optPBE-vdW gives Y<sub>2</sub>CoNi<sub>3</sub>Si<sub>2</sub>Ge<sub>2</sub> (space group I2<sub>1</sub>2<sub>1</sub>2<sub>1</sub>) (remark: doubtful: it includes the strain energy of another functional's geometry) an E<sub>mix</sub> (ref. Y<sub>2</sub>CoNi<sub>3</sub>Ge<sub>4</sub> and Y<sub>2</sub>CoNi<sub>3</sub>Si<sub>4</sub>, both P-4m2) of 5.424 meV/atom.